We ran DFT (PBE) on the (110) zircon-type ZrSiO4 surface (4.7 Å film) and found that its ⟨d_NN⟩ is 1.739 Å, its film thickness (nucleus to nucleus) is 4.269 Å and its minimum nearest-neighbour distance is 1.651 Å.
When the (100) Ag2CuSn surface (space group Pmmn) (4.7 Å film) is calculated with DFT (PBE), the ⟨d_NN⟩ is 2.814 Å, the film thickness (nucleus to nucleus) is 2.603 Å and the minimum nearest-neighbour distance is 2.807 Å.
We ran DFT (LDA) on a 2D sheet of ZrTaSnS6 and found that its work function φ is 5.9 eV.
When a 2D sheet of Al3BN4 is calculated with DFT (LDA), the ionization potential is 5.6 eV.
We ran DFT (PBEsol) on the (11-20) surface of PdNiAgIn2 (space group P3m1) (4.4 Å film) and found that its work function φ is 4.4 eV.
When Li2PdPt2SN8 (space group C2/m) is calculated with PET-MAD-S 1.6 (machine-learned potential), the cell volume per atom is 11 Å³ per atom.
We ran DFT (PBEsol) on the (110) CsCl-type SrCd surface (8.4 Å film) and found that its work function φ is 2.9 eV.
We ran optB88-vdW on the (110) surface of 3C-SiC (space group F-43m) (15.4 Å film, hydrogen-capped) and found that its ionization potential is 5.3 eV.
We ran r²SCAN+rVV10 on Hf2SSe2Te (space group Pm) (remark: doubtful: the gap is so narrow that the bands may be crossed or inverted) and found that its calculated direct gap E_g,dir is 0.412 eV.
When a sheet of As4P3Br3 (space group Cm) (2 layers) is calculated with HSE06@PBE, the calculated energy gap is 1.2 eV.
We ran r²SCAN+D3(BJ) on a 2D sheet of BeSiCTe (space group R3m) (3 layers) and found that its near-Fermi-level density of states (DOS, window half-width ≈ 0.2 eV) is 0.145 states/eV per atom.
When a Pb atom occupying a Cu lattice site (PbCu) in 3R-copper indium oxide (1 in 7) is calculated with vdW-DF2 (remark: doubtful: it includes the strain energy of another functional's geometry), the ΔE_sub is 0.5 eV.
When the (11-20) WSiC2 surface (space group R3m) (7.8 Å film) is calculated with PET-OMat-S (machine-learned potential), the E_surf is 1.9 J m⁻².
We ran DFT (PBE) on Ti2Pd3 (space group Cmcm) and found that its near-Fermi-level density of states (DOS, window half-width ≈ 0.2 eV) is 0.843 states/eV per atom.
When neutral interstitial Al (Al_i) in ordered In0.5Al1.5O3 (space group R-3) (30-atom cell) is calculated with DFT (PBEsol), the displacement d_max of the most displaced host atom is 1.403 Å.
When the (010) CrFeTe2 surface (space group Imm2) (11.4 Å film) is calculated with DFT (LDA) (remark: doubtful: it includes the strain energy of another functional's geometry), the E_surf is 1.1 J m⁻².